Computed values

gaseous RhCp(CO)(NMe3), name: carbonyl(cyclopentadienyl)(trimethylamine)rhodium
functional: ωB97X-D3(BJ)
Hirshfeld charge on the Rh atom: 0.18 e
Hirshfeld charge on the cyclopentadienyl ligand: -0.21 e
Hirshfeld charge on the carbonyl ligand: -0.17 e
Hirshfeld charge on the trimethylamine ligand: 0.20 e

silicon (100)-(2×1) surface in which every dimer carries one OH group and one hydrogen atom (OH always on the same side of the row), reaction O-[C3H9Si]* + MoO2Cl2 → O-MoOCl2(O[C3H9Si])* at a full inhibitor layer of (dimethylamino)trimethylsilane (bound by SiMe3(NMe2) + H* → SiC3H9* + C2H7N; 3.4 per nm²), 1.18 nm² supercell
functional: rev-vdW-DF2//r2SCAN+rVV10
remark: not checked against measurements
transition-state energy (relative to the separated reactants): 2.15 eV
activation barrier (from the adsorbed state): 2.43 eV
reaction energy (from the separated reactants to the adsorbed products): 0.60 eV

one added water molecule (whole or as two hydroxyls) in amorphous In-Zn oxide (In:Zn = 1:5), mean over sites beside voids, Fermi level at the conduction band minimum, against water vapour
functional: DD-PBE0
remark: a learned potential made the glass; not checked against measurements, and a related check on crystals missed; without dispersion
formation energy (charge 0, as two hydroxyls): -0.99 eV
formation energy (charge 0, as a whole molecule): -0.05 eV

D022 vanadium trialuminide, relaxed using the r2SCAN functional
functional: PBEsol
mean Fermi velocity: 2.55 ×10⁵ m/s

a free-standing (110) film of 8 cation layers cut from tetragonal (P42/nmc) ZrO2, indexed on a 3.6 × 3.6 × 5.2 Å cell, with 2 H2O taken up on each face per 26 Å² cell
functional: HSE06 on r2SCAN+rVV10 geometries
remark: this method missed its lab check; sensitive to the arrangement of H; the k-mesh can miss a band edge
ionisation energy (from the bulk band edge, mean of both faces): 6.80 eV

Si substituting for Al paired with C substituting for N at the 180° domain wall on (10-10) in wurtzite AlN, zigzag inversion domain boundary (IDB*), charge state q = 0, defect at fractional coordinates (0.333, 0.667, 0) and (0.333, 0.667, -0.5) of the non-polar parent cell, one defect per 93 Å² of wall, planar wall motion
functional: r2SCAN+rVV10
remark: not checked against measurements
barrier for the wall to step through the defect (easier direction): 2.351 eV
barrier for the wall to step through the defect (harder direction): 3.408 eV
highest overall climb for the wall to pass the defect (easier direction): 3.304 eV
highest overall climb for the wall to pass the defect (harder direction): 3.994 eV
barrier for the same area of wall without the defect: 3.109 eV

CHNC adspecies on the Si-terminated (011) surface of IrSi (cell axes b < a < c)
functional: optB88-vdW//rev-vdW-DF2
remark: the same calculation in rev-vdW-DF2 missed its lab check
formation energy (against CH4(g), NH3(g) and H2(g)): 3.73 eV

gas-phase reaction Fe(dmap)2 + H2O → Fe(OH)(dmap) + Hdmap, dmap: 1-dimethylamino-2-propoxo
functional: r2SCAN-D4//PBE0-D3(BJ)
remark: not checked against measurements; the saddle lies below the separated products; a ground state's spin is unsure; the reactants first form a complex; the barrier from the reactants' complex may be much higher
activation enthalpy at 298 K (one step, from separated reactants): -27.9 kJ/mol

β-Si3N4(0001) with F and NH coverages of 6.0 and 6.0 nm⁻², respectively, ligand transfer F* + Sn(acac)2 → acac* + SnF(acac), which hands acac to a top Si atom (originally bonded to 3 N and 1 F), 1.50 nm² surface cell
functional: RPBE//r2SCAN+rVV10
remark: r2SCAN+rVV10 missed its lab check on barriers; a lower path may exist
activation barrier (from the adsorbed state): 2.82 eV
transition-state energy (relative to the separated reactants): 3.26 eV
reverse barrier (from the adsorbed products): 1.63 eV
overall barrier (largest rise from any state to a later one, desorption included): 3.26 eV

amorphous InZnO_x (In/Zn = 1/2), O atom (bonded to 1 In and 3 Zn; 3.32 Å from the defect) at an O vacancy holding one H (charge +1; as H on metal; the missing O was bonded to 4 In; nearest metals In at 1.9 Å, In at 2.2 Å, In at 2.5 Å, Zn at 2.9 Å and In at 2.9 Å)
functional: r2SCAN
remark: not checked against measurements; a learned potential made the glass; without the cell's charged background, about 0.2 eV higher per unit of positive charge; with the core hole its sign may differ
initial-state O 1s binding-energy shift (relative to its element's mean in the defect-free film): -0.31 eV
initial-state O 1s binding-energy shift (relative to the same atom without the defect): 0.02 eV

bcc Mo Σ9(114)[1-10] symmetric tilt grain boundary containing interstitial N, 1 N atom per 0.21 nm² of GB, loaded normal to the GB at 0 K, lateral dimensions fixed, 36-site bicrystal, minimum width 4.5 Å, GB spacing 14 Å, strain relative to the clean bicrystal length, tension positive
functional: PBEsol
normal stress (at 12% strain): 23.6 GPa
normal stress (at 15% strain): 20.6 GPa

O vacancy with added H near the amorphous Al2O3/amorphous InGaZnO4 interface, d_int = 0.6 Å (in a-Al2O3, from interface #1)
functional: HSE06
remark: one site in one model; a lower structure may be missing; the passivant doesn't stay bonded at the defect; its depth differs with its charge; not checked against measurements
binding energy (positive if bound) relative to a free H atom (Fermi level at the VBM of amorphous InGaZnO4): 5.34 eV
binding energy (positive if bound) relative to a free H atom (Fermi level at mid-gap of amorphous InGaZnO4): 4.03 eV
binding energy (positive if bound) relative to a free H atom (Fermi level at the CBM of amorphous InGaZnO4): 2.72 eV

decomposition of surface-bound CHCHC to surface-bound CCHC and hydrogen adatom on Co(0001)
functional: rev-vdW-DF2
C-H distance in the transition state (breaking bond): 1.72 Å
magnitude of the transition state's imaginary frequency (rigid slab): 740 cm-1
net Bader charge on the adsorbate in the transition state: -1.00 e
zero-point correction to the forward barrier: -0.13 eV

aqueous cleavage of the Hf-O bond of Hf(OH)3-OZr(OH)3 (a cluster model of doped or mixed HfO2) by F⁻, with 3 extra explicit water molecules and 1 M etchant, route where the new group first attaches to the metal
functional: ωB97M-V/SMD//B3LYP-D4
remark: this method missed its lab check; includes the metal's uptake of water; the metal may hold too few waters; forms with a further bridge, which can be much lower, were left out
Gibbs energy of the reactant complex relative to the separated reactants (25 °C): -28.1 kJ/mol
Gibbs energy of the first transition state relative to the separated reactants (Hf-F forms, 25 °C): -15.2 kJ/mol
Gibbs energy of the first intermediate relative to the separated reactants (with the bond whole and a new group other than water on the metal, 25 °C): -96.2 kJ/mol
Gibbs energy of the second transition state relative to the separated reactants (2 H transfers, 25 °C): -54.4 kJ/mol
Gibbs energy of the second intermediate relative to the separated reactants (with the bond whole and a new group other than water on the metal, 25 °C): -97.5 kJ/mol
Gibbs energy of the third transition state relative to the separated reactants (Hf-O breaks, 25 °C): -36.7 kJ/mol

the aqueous equilibrium [CrO3Cl]⁻ + Cl⁻ + H⁺ ⇌ [CrO2Cl2(OH)]⁻
functional: ωB97M-V/SMD//B3LYP-D4 with 12 explicit outer waters
remark: not checked against measurements, and ωB97M-V/SMD's mean absolute error on binding constants is 1.8 log units; a species often fell apart among outer waters
log10 of the equilibrium constant at 25 °C: -11.7
standard Gibbs energy of reaction at 25 °C: 67.0 kJ/mol

rhenium (space group P6_3/mmc), inclusion of four cubically stacked layers on (0001), both boundaries taken together
functional: RPBE on r2SCAN geometries
remark: not checked against measurements
fault energy: 468 mJ/m²

atomic I adsorbed on Al/Ni-terminated NiAl(110) precovered with 3.2 I per nm², surface cell area 0.94 nm²
functional: RPBE//rev-vdW-DF2
remark: the same calculation in rev-vdW-DF2 missed its lab check on clean surfaces
adsorption energy (negative if bound): -2.15 eV
change in adsorption energy from the clean surface (positive if weaker): -0.01 eV

elementary step COOH* → CO2* + H* on the Ni-terminated (100) surface of δ-Ni2Si (axes b < a < c)
functional: optB88-vdW//rev-vdW-DF2
remark: not checked against measurements
reaction energy (each species adsorbed separately): 0.11 eV

SiCl4 + HF → HCl + SiFCl3 (in water), 1 M in pure H2O, no dissociation, no explicit solvent waters
functional: LC-ωPBE-D3(BJ)/SMD//B3LYP-D4
remark: checked against only a few measurements; the continuum hydrates HF too weakly
Gibbs energy of reaction at 25 °C: -38.5 kJ/mol

H/Ru(0001) (1 ML, fcc hollow), C atom (in C2H3; bonded to 2 H and C, and to Ru of the surface) of reacted C2H2 (turned into C2H3 (with H from the slab, on Ru)), coverage 0.99 × 10¹⁴ cm⁻²
functional: RPBE ΔSCF on r2SCAN+rVV10 geometries
remark: not checked against measurements; other products may be lower
core-level C 1s binding-energy shift (relative to C bonded to H and C in gaseous C2H2, after adding the adsorbate-free surface's work function): -2.79 eV

bare (10-10) facet of hexagonal wurtzite ZnO, adsorbed product of the step Hf(NMe2)3* → Hf(NMe2)2* + NMe2* (earlier: Hf(NMe2)4 dissociates at its bond to NMe2), coverage 0.75 × 10¹⁴ cm⁻²
functional: r2SCAN on r2SCAN+rVV10 geometries
remark: the product may have lower forms
shift of the vacuum level by the adsorbate (relative to the adsorbate-free surface): -1.09 eV

pristine W(110), reaction [C8H18O3P]* + Mo(CO)6 → [C8H18O3P]Mo(CO)5* + CO at a full inhibitor layer of octylphosphonic acid (bound by OctPO3H2 → PC8H18O3* + ½ H2; 5.4 per nm²), less one molecule per cell,, lateral cell area 1.48 nm², under 10 Pa of gas
functional: transition-state theory on rev-vdW-DF2//r2SCAN+rVV10
remark: not checked against measurements; from a constrained structure, not a true saddle; the final products' energy is unknown; the reference layer relaxed to a lower form; with estimated vibrations
log10 of the net rate per site in s⁻¹, ignoring competing reactions (150 °C): -60.6
log10 of the net rate per site in s⁻¹, ignoring competing reactions (250 °C): -49.5
log10 of the net rate per site in s⁻¹, ignoring competing reactions (350 °C): -42.0

product complex of the gas-phase oxygen transfer Ir(acac)(CO)2 + N2O → IrO(acac)(CO)2 + N2, singlet; acac: acetylacetonate
functional: ωB97X-D3(BJ)
remark: spin-contaminated
entropy at 298 K and 1 bar relative to the separated reactants: -92.3 J/(mol K)
total Hirshfeld charge on the first reactant's atoms: 0.42 e
magnitude of the net spin population on the first reactant's atoms: 0.35

N occupying the oxygen site in amorphous 1:4:1 In-Ga-Zn oxide, on the site of the oxygen atom that had bonds of 1.91, 1.92 and 2.44 Å to Ga, Zn and In, E_F at the bottom of the conduction band, with respect to ½N2 and ½O2
functional: HSE06
remark: a learned potential made the glass; not checked against measurements, and a related check on crystals missed; a single hole may be bound too weakly; one site in one model
formation energy (charge 0): 4.36 eV

amorphous GaZnO_x (Ga/Zn = 1/2), Zn atom (bonded to 4 O; 3.67 Å from the defect) at an O vacancy holding two H (charge +2; as one H on metal and a hydroxyl; the missing O was bonded to 2 Ga and 1 Zn; nearest metals Ga at 1.8 Å, Ga at 1.9 Å, Zn at 2.3 Å, Zn at 2.7 Å and Zn at 3.6 Å)
functional: r2SCAN
remark: such values missed their lab check; a learned potential made the glass
quadrupole coupling C_Q of ⁶⁷Zn: -24.3 MHz
field-gradient asymmetry η: 0.33

Al(N(CH3)2)2F adsorbed on the Al/Co-terminated CoAl(110) surface
functional: r2SCAN+rVV10//rev-vdW-DF2
remark: the same calculation in rev-vdW-DF2 missed its lab check on binding energies; the slab's lower magnetic state isn't used
harmonic free energy of adsorption at 10 Pa (200 °C): -1.14 eV
harmonic free energy of adsorption at 10 Pa (300 °C): -0.83 eV
harmonic free energy of adsorption at 10 Pa (400 °C): -0.52 eV

α-Al2O3 (space group R-3c), Ta on Al's site
functional: r2SCAN with HSE06 band edges
remark: a charge may not be stable
lowest stable charge: -2 e

Hf0.5Zr0.5O2, tetragonal, S.G. P42/nmc, 6.25% of cation sites occupied by Ti, in-plane cell vectors of the polar phase's (001) plane scaled by +1% biaxial strain, own orientation of lowest energy, one special quasi-random Hf15Zr15Ti2O64 cell
functional: r2SCAN+rVV10
remark: the tetragonal cell is distorted, and is tetragonal only on average
effective coordination number of Ti: 4.5
mean bond length of Ti: 1.900 Å
effective coordination number of Hf: 6.1
mean bond length of Hf: 2.113 Å
effective coordination number of Zr: 6.4
mean bond length of Zr: 2.139 Å

amorphous In-Zn oxide (In:Zn = 5:1), O atom (bonded to 3 In at 2.06 to 2.15 Å), defect-free, quenched sample 1
functional: r2SCAN
remark: such values missed their lab check; a learned potential made the glass
quadrupole coupling C_Q of ¹⁷O: 3.71 MHz
field-gradient asymmetry η: 0.46

Si–Ge oxidation reaction between HO2⁻ and the SiH(GeH3)(SiH3)–GeH3 molecular cluster model of SiGe in aqueous solution, 3 more waters included explicitly, 1 mol dm⁻³ etchant, oxidation proceeds stepwise
functional: LC-ωPBE-D3(BJ)/SMD//B3LYP-D4
remark: this method missed its lab check; the change with temperature is unreliable; ωB97M-V's barriers for Ge and SiGe are far above those from measured etch rates
log10 of the Eyring rate per bond in s⁻¹ (80 °C, 1 mol/L of etchant): 0.0

Si substituting for Ni at the coincidence interface of NiAl(110) with Ru(0001), one solute atom per 0.93 nm², matched at 8:15 surface cells, rotated by 30°, Ru strained by -0.2% and -2.2%
functional: r2SCAN
remark: not checked against measurements; an idealized interface, with no sites tried inside the Ru; the conductor would break within itself first
free-surface segregation energy from a substitutional site in bulk NiAl (negative if bound) (solute on the NiAl fracture surface): -1.41 eV

Ti(CH3)Cl3 + AlH3 → TiH(CH3)Cl2 + AlH2Cl (gas-phase ligand exchange)
functional: CCSD(T)//ωB97X-D3(BJ)
remark: not checked against measurements
reaction enthalpy at 298 K: 31.4 kJ/mol